Computed values

crystal & case & method & remark & ΔE$_{B}$(Ni 2p3/2) relative to the substrate line [eV] \\
\hline
bare NiSi(010), in the setting Pnma, whose b is the shortest axis & surface Ni atom (bonded to 4 Si, and to Cl of the adsorbate; 0.1 Å above the adsorbate-free surface's top heavy atom) beside reacted SiCl4 (split into Cl3Si (on Ni and Si) and Cl (on Si)), coverage 0.89 per nm² & RPBE ΔSCF on r²SCAN+rVV10 geometries & its lab check passed, but had no case like this; the thin slab distorts; the surface is metastable, as it has a lower form; other products may be lower & -0.87 \\